First-principles data

We ran RPA@r2SCAN on SO2 (Fm-3m) and found that its relative energy E_rel (reference: Aea2 structure) is 1771 meV per atom.